Calculated properties

DFT-PBEsol predicts that the ledge along [001] on the (110)-oriented surface of NiAl (space group Pm-3m) (unreconstructed, one layer high, from the vicinal (320) surface with terraces 10.1 Å wide, lowest-energy edge termination in PBEsol at midway chemical potentials, whose least coordinated atom is Al with 8 neighbours, with 0.5 more Al atoms per period than the crystal and its terraces would have) (remark: such dipoles came out smaller than the few measured ones) has an electric dipole moment of one repeat length of step (positive for work function change ΔΦ < 0) of 0.259 D.

RPBE on rescaled PBEsol geometries predicts that the [01-1] step (for a miscut toward (111)) on the (211) surface of Mo (space group Im-3m) (unreconstructed, one layer high, from the vicinal (533) surface with terraces 14.4 Å wide) (remark: rough, as it depends on the slab's thickness; such dipoles came out smaller than the few measured ones) has an electric dipole moment of one repeat length of step (positive for work function change ΔΦ < 0) of 0.104 D.

RPBE on rescaled PBEsol geometries gives the close-packed A-step edge (square microfacet) on the (111) face of Cu (space group Fm-3m) (unreconstructed, one layer high, from the vicinal (335) surface with terraces 8.0 Å wide) (remark: such dipoles came out smaller than the few measured ones) an electric dipole moment of one repeat length of step (positive for work function change ΔΦ < 0) of 0.118 D.

RPBE on rescaled PBEsol geometries predicts that the A step (close-packed, with a square microfacet) on the (111) surface of NiSi2 (fluorite structure, unreconstructed, terrace ending in a whole Si-Ni-Si layer, one layer high, from the vicinal (113) surface with terraces 5.5 Å wide, second lowest-energy edge termination in PBEsol at midway chemical potentials, whose least coordinated atom is Si with 5 neighbours, with 1 more Si atom per period than the crystal and its terraces would have) (remark: such dipoles came out smaller than the few measured ones) has an electric dipole moment of one repeat length of step (positive for work function change ΔΦ < 0) of -0.108 D.

LDA on rescaled PBEsol geometries predicts that the ledge along [011] on the (100)-oriented surface of TiN (space group Fm-3m) (unreconstructed, one layer high, from the vicinal (7 -1 1) surface with terraces 10.4 Å wide, second lowest-energy edge termination in PBEsol at midway chemical potentials, whose least coordinated atom is Ti with 3 neighbours, with 0.5 fewer N atoms per period than the crystal and its terraces would have) (remark: such dipoles came out smaller than the few measured ones) has an electric dipole moment of one repeat length of step (positive for work function change ΔΦ < 0) of -0.132 D.

LDA on rescaled PBEsol geometries predicts that the ledge along [1-10] on the (110)-oriented surface of WSi2 (C11b structure, unreconstructed, one layer high, from the vicinal (1 1 -1) surface with terraces 7.8 Å wide, third lowest-energy edge termination in PBEsol at midway chemical potentials, whose least coordinated atom is W with 5 neighbours, with 1 fewer Si atom per period than the crystal and its terraces would have) (remark: such dipoles came out smaller than the few measured ones) has an electric dipole moment of one repeat length of step (positive for work function change ΔΦ < 0) of 0.365 D.

LDA on rescaled PBEsol geometries predicts that the ledge along [0001] on the (10-10)-oriented surface of Ru (space group P6_3/mmc) (unreconstructed, terrace ending in a close pair of planes, one layer high, from the vicinal (3-1-20) surface with terraces 6.7 Å wide, second lowest-energy edge termination in PBEsol, whose least coordinated atom is Ru with 5 neighbours) (remark: such dipoles came out smaller than the few measured ones) has an electric dipole moment of one repeat length of step (positive for work function change ΔΦ < 0) of 0.377 D.

LDA on rescaled PBEsol geometries gives the B step edge (close-packed, triangular microfacet) on the (111) face of Al3Sc (L12 structure, unreconstructed, one layer high, from the vicinal (221) surface with terraces 8.3 Å wide, lowest-energy edge termination in PBEsol at midway chemical potentials, whose least coordinated atom is Sc with 7 neighbours, with 0.33 more Sc atoms per period than the crystal and its terraces would have) (remark: such dipoles came out smaller than the few measured ones) an electric dipole moment of one repeat length of step (positive for work function change ΔΦ < 0) of 0.499 D.

RPBE on rescaled PBEsol geometries gives a step running parallel to [011] on Al-terminated (100) terraces of RuAl (space group Pm-3m) (unreconstructed, one layer high, from the vicinal (2 -1 1) surface with terraces 4.2 Å wide, lowest-energy edge termination in PBEsol at midway chemical potentials, whose least coordinated atom is Al with 6 neighbours, stoichiometric) (remark: such dipoles came out smaller than the few measured ones) an electric dipole moment of one repeat length of step (positive for work function change ΔΦ < 0) of -0.632 D.

r2SCAN+rVV10 on rescaled PBEsol geometries gives the ledge along [010] on the (100)-oriented surface of Ir (space group Fm-3m) (unreconstructed, one layer high, from the vicinal (501) surface with terraces 9.6 Å wide) (remark: such dipoles came out smaller than the few measured ones) an electric dipole moment of one repeat length of step (positive for work function change ΔΦ < 0) of 0.295 D.

r2SCAN+rVV10 on rescaled PBEsol geometries gives the B step edge (close-packed, triangular microfacet) on the (111) face of CoSi2 (fluorite structure, unreconstructed, terrace ending in a whole Si-Co-Si layer, one layer high, from the vicinal (553) surface with terraces 14.1 Å wide, third lowest-energy edge termination in PBEsol at midway chemical potentials, whose least coordinated atom is Co with 4 neighbours, with 1 fewer Si atom per period than the crystal and its terraces would have) (remark: run without spin, though a magnetic state lies lower; such dipoles came out smaller than the few measured ones) an electric dipole moment of one repeat length of step (positive for work function change ΔΦ < 0) of 0.579 D.

r2SCAN+rVV10 on rescaled PBEsol geometries gives the step along [010] on the (100) surface of Rh (space group Fm-3m) (unreconstructed, one layer high, from the vicinal (701) surface with terraces 13.2 Å wide) (remark: run without spin, though a magnetic state lies lower; such dipoles came out smaller than the few measured ones) an electric dipole moment of one repeat length of step (positive for work function change ΔΦ < 0) of 0.252 D.